Cl9Fe2Rb3 in P-3m1 by r²SCAN+U+rVV10 -> average spin moment per Fe atom including induced moments 5 Bohr magnetons
Ba3IrO6 in Fm-3m by DFT (r2SCAN) -> average spin moment per Ir atom including induced moments 2.85 Bohr magnetons
Ni2O7Se2 in Cm by r²SCAN+U+rVV10 -> average spin moment per Ni atom including induced moments 2 Bohr magnetons
F6IrRu in P312 by DFT (r2SCAN) -> average spin moment per Ru atom including induced moments 1 Bohr magnetons
HfMoO6Ta in P-31c by r²SCAN+U -> average spin moment per Mo atom including induced moments 3 Bohr magnetons
Cl4MnZn in P2/m by r²SCAN+U+rVV10 -> average spin moment per Mn atom including induced moments 5 Bohr magnetons
inverse spinel FeNi2S4 in Imma by DFT (r2SCAN) -> average spin moment per Fe atom including induced moments 1.35 Bohr magnetons
Co2NP2Sr2 in C2/m by DFT (r2SCAN) (remark: With all its spins parallel, the crystal lies 22 meV per spin above this order in r2SCAN, which is far less than in the model. So its spins don't follow the model, and none of these values can be relied on) -> average spin moment per Co atom including induced moments 1.26 Bohr magnetons